Computed values

crystal & space group & system & theory & result \\
\hline
tetragonal VNi & P4/nmm & (001)-oriented surface, film thickness 10.8 Å & MEAM (force field) & surface energy 2.56 J/m^2 \\
RhAsP & P21 & - & DFT-r2SCAN & volume per atom 16.3 Å^3/atom \\